Computed values

pristine Ru(0001) against a methylated amorphous SiO₂ model of SiOCH bearing 2.8 Si-CH₃ and 1.4 OH groups per nm², initial uptake of (2,4-dimethylpentadienyl)(ethylcyclopentadienyl)ruthenium after the inhibitor trimethoxy(propyl)silane (100 Pa; a layer with a one-molecule gap in each cell wherever it stays), precursor pressure of 10 Pa | transition-state theory on rev-vdW-DF2//r2SCAN+rVV10 (no better than guessing on published processes) (remark: this method missed its lab check on sticking probabilities; first steps on ideal surfaces, not a film's selectivity; one patch of a glass that a learned potential made; the slab may have a lower form; this approach missed its lab check on selectivity; uptake on SiOCH may be too low) | decadic logarithm of the uptake rate ratio r(Ru(0001))/r(SiOCH) at 250 °C: 10.9 | decadic logarithm of the uptake rate ratio r(Ru(0001))/r(SiOCH) at 350 °C: 9.7